compound	symmetry	functional	result
MnAlF5	No. 71	r²SCAN+U	⟨q_Bader⟩(Mn) 1.69 e; ⟨q_Bader⟩(Al) 2.65 e; ⟨q_Bader⟩(F) -0.87 e
La6Rh3Ag	P21/m	r2SCAN meta-GGA	⟨q_Bader⟩(La) 1.18 e; ⟨q_Bader⟩(Rh) -1.89 e; ⟨q_Bader⟩(Ag) -1.40 e
Rh2AuSn	No. 225	r2SCAN meta-GGA	⟨q_Bader⟩(Rh) -0.28 e; ⟨q_Bader⟩(Au) -0.30 e; ⟨q_Bader⟩(Sn) 0.86 e
Sr3Pd2Sb4	No. 12	r²SCAN+rVV10	⟨q_Bader⟩(Sr) 1.37 e; ⟨q_Bader⟩(Pd) -0.61 e; ⟨q_Bader⟩(Sb) -0.72 e
Hf4PtZn3	Pmm2	r2SCAN meta-GGA	⟨q_Bader⟩(Hf) 1.35 e; ⟨q_Bader⟩(Pt) -2.08 e; ⟨q_Bader⟩(Zn) -1.11 e
Ti3S4	C2/m	r2SCAN meta-GGA	⟨q_Bader⟩(Ti) 1.63 e; ⟨q_Bader⟩(S) -1.22 e
Sc8CSe4S3	No. 166	r2SCAN meta-GGA	⟨q_Bader⟩(Sc) 1.64 e; ⟨q_Bader⟩(C) -2.41 e; ⟨q_Bader⟩(Se) -1.43 e; ⟨q_Bader⟩(S) -1.65 e
C15H9N3O2	P-1	r²SCAN+rVV10	⟨q_Bader⟩(C) 0.35 e; ⟨q_Bader⟩(H) 0.13 e; ⟨q_Bader⟩(O) -1.21 e; ⟨q_Bader⟩(N) -1.30 e
CaIrAuGa2	P4/nmm	r2SCAN meta-GGA	⟨q_Bader⟩(Ca) 1.47 e; ⟨q_Bader⟩(Ir) -1.50 e; ⟨q_Bader⟩(Au) -0.83 e; ⟨q_Bader⟩(Ga) 0.43 e
Ba3SrAs3	P213	r²SCAN+rVV10	⟨q_Bader⟩(Ba) 1.26 e; ⟨q_Bader⟩(Sr) 1.40 e; ⟨q_Bader⟩(As) -1.72 e
Mg6Ag5Bi	No. 71	r2SCAN meta-GGA	⟨q_Bader⟩(Mg) 1.55 e; ⟨q_Bader⟩(Ag) -1.56 e; ⟨q_Bader⟩(Bi) -1.49 e
Sr2Zn3InAl4	P-4m2	r2SCAN meta-GGA	⟨q_Bader⟩(Sr) 1.33 e; ⟨q_Bader⟩(Zn) -1.14 e; ⟨q_Bader⟩(In) -0.91 e; ⟨q_Bader⟩(Al) 0.42 e
Mo2Al13	P-1	r2SCAN meta-GGA	⟨q_Bader⟩(Mo) -2.21 e; ⟨q_Bader⟩(Al) 0.34 e
C8H7F3O	No. 19	r²SCAN+rVV10	⟨q_Bader⟩(C) 0.27 e; ⟨q_Bader⟩(H) 0.15 e; ⟨q_Bader⟩(O) -1.18 e; ⟨q_Bader⟩(F) -0.68 e
Li7Nb12O24	No. 2	r2SCAN meta-GGA	⟨q_Bader⟩(Li) 0.91 e; ⟨q_Bader⟩(Nb) 2.00 e; ⟨q_Bader⟩(O) -1.26 e
ScPd12In3	No. 123	r2SCAN meta-GGA	⟨q_Bader⟩(Sc) 1.67 e; ⟨q_Bader⟩(Pd) -0.35 e; ⟨q_Bader⟩(In) 0.85 e